r²SCAN run on Ag2Ta8O21 [C2/m, No. 12], neutral O vacancy defect (VO) (site 1 of 8), 31-atom host supercell finished: average displacement of first-nearest-neighbor atoms away from the defect site = -0.263 Å, maximum atomic displacement in the host lattice = 0.652 Å
r²SCAN run on calcite (CaCO3), neutral C vacancy defect (VC), 40-atom host supercell finished: average displacement of first-nearest-neighbor atoms away from the defect site = -0.143 Å, maximum atomic displacement in the host lattice = 0.403 Å